elemental silver (Ag) (space group Fm-3m, no. 225), W at a substitutional site | RPBE (remark: it's magnetic in only some functionals) | local magnetic moment of the W defect atom along the cell's 2.04 μB